Calculated properties

GGA-PBE predicts that the OsS₂ (1 0 0) surface [Pnnm, #58] (18.0 Å thin film) has a work function φ of 4.84 eV.